Q: What does PBEsol give for tetragonal pentamolybdenum trisilicide in I4/mcm (W₅Si₃-type, (110)[11̄1] shear, other stress components relaxed) (remark: the same calculation in r2SCAN missed its lab check)?
A: The ideal shear strength τ_max (first peak of true stress vs. strain) is 19.5 GPa.

Task: estimate the r2SCAN result for an ordered alloy formed by replacing 1 out of every 8 P atoms with As in indium monophosphide in F4̄3m (F4̄3m In₈P₇As cell, zero net charge, (111)[112̄] shear deformation with all other strains free to relax) (remark: not checked against measurements; earlier instabilities weren't tested).
Answer: ideal shear strength τ_max (first peak of true stress vs. strain) 4.57 GPa, γ_eng at τ_peak 38.5 % and change in ideal shear strength relative to the pure host -4.0 %

Task: estimate the PBEsol result for cubic nickel in Fm3̄m (pure shear stress on the (110) plane in the [001] direction) (remark: this method missed its lab check; in PBEsol an instability sets in before the peak).
Answer: ideal shear strength τ_max (first peak of true stress vs. strain) 31.0 GPa and τ_ideal/G 0.206

Task: estimate the PBEsol result for orthorhombic nickel monogermanide in Pnma (MnP-type cell with c > a > b, [001] shear loading on (010), otherwise stress-free) (remark: the same calculation in r2SCAN missed its lab check).
Answer: ideal shear strength τ_max (first peak of true stress vs. strain) 5.72 GPa

Q: What does RPBE give for cubic tantalum(IV) carbide in Fm3̄m (pure shear stress on the (001) plane in the [110] direction) (remark: the same calculation in r2SCAN missed its lab check; in r2SCAN an instability sets in before the peak)?
A: The ideal shear strength τ_max (first peak of true stress vs. strain) is 33.8 GPa.

Task: estimate the RPBE result for GaSb in F-43m (in shear on (001) along [100], other stresses relaxed) (remark: the same calculation in r2SCAN missed its lab check).
Answer: ideal shear strength τ_max (first peak of true stress vs. strain) 6.21 GPa

Q: What does RPBE give for Pd2Al3 in P-3m1 (D513 structure, in shear on (10-11) along [-12-10], other stresses relaxed) (remark: the same calculation in r2SCAN missed its lab check; the indices depend on the axes' setting, which may be turned 180° about c from the usual one; in r2SCAN an instability sets in before the peak)?
A: The ideal shear strength τ_max (first peak of true stress vs. strain) is 11.1 GPa.

Q: What does r2SCAN give for tetragonal niobium trialuminide in I4/mmm (D0₂₂, (001)[110] shear, other stress components relaxed) (remark: this method missed its lab check; in r2SCAN an instability sets in before the peak)?
A: The ideal shear strength τ_max (first peak of true stress vs. strain) is 18.8 GPa and the τ_ideal/G is 0.162.

Q: What does HSE06 on r²SCAN geometries give for rhombohedral germanium(II) telluride in R3m (polar rhombohedral phase, resolved shear on (0001) in [1̄21̄0], other stresses zero) (remark: the same calculation in r2SCAN missed its lab check; a rough estimate, from a coarse k-mesh; the functionals may not fail in the same way)?
A: The ideal shear strength (estimated at the r2SCAN peak strain) is 0.97 GPa.

Task: estimate the RPBE result for hexagonal molybdenum monophosphide in P6̄m2 (WC-type, (101̄0)[1̄21̄0] shear, other stress components relaxed) (remark: the same calculation in r2SCAN missed its lab check).
Answer: ideal shear strength τ_max (first peak of true stress vs. strain) 14.5 GPa

Q: What does PBEsol give for cubic scandium(III) nitride in Fm3̄m (pure shear stress on the (110) plane in the [11̄0] direction) (remark: the same calculation in r2SCAN missed its lab check; in r2SCAN an instability sets in before the peak)?
A: The ideal shear strength τ_max (first peak of true stress vs. strain) is 23.8 GPa.

Task: estimate the RPBE result for cubic aluminium arsenide in F4̄3m (pure shear stress on the (001) plane in the [100] direction) (remark: the same calculation in r2SCAN missed its lab check).
Answer: ideal shear strength τ_max (first peak of true stress vs. strain) 12.0 GPa

Q: What does HSE06 on r²SCAN geometries give for cubic copper monoiodide in F4̄3m (pure shear stress on the (111) plane in the [1̄1̄2] direction) (remark: the same calculation in r2SCAN missed its lab check)?
A: The ideal shear strength (estimated at the r2SCAN peak strain) is 3.68 GPa.

Q: What does PBEsol give for cubic nickel monoaluminide in Pm3̄m (relaxed shear on the (110) plane in the [001] direction at a fixed hydrostatic pressure of −2 GPa, stress and strain measured from equilibrium at that pressure) (remark: not checked against measurements; in r2SCAN an instability sets in before the peak)?
A: The ideal shear strength τ_max (first peak of true stress vs. strain) is 16.2 GPa and the γ_eng at τ_peak is 24.5 %.

Task: estimate the PBEsol result for cubic cobalt monoaluminide in Pm3̄m ([001] shear on (110) at fixed hydrostatic p = 8 GPa, other σij relaxed, σ and ε taken with respect to the unsheared state at p) (remark: not checked against measurements).
Answer: ideal shear strength τ_max (first peak of true stress vs. strain) 26.2 GPa and γ_eng at τ_peak 28 %

Q: What does r2SCAN give for orthorhombic Ag₃Sn in Pmmn (D0a, cell axes b < c < a, (010) plane sheared toward [100], stress-free in all other components) (remark: this method missed its lab check)?
A: The ideal shear strength τ_max (first peak of true stress vs. strain) is 2.66 GPa and the τ_ideal/G is 0.083.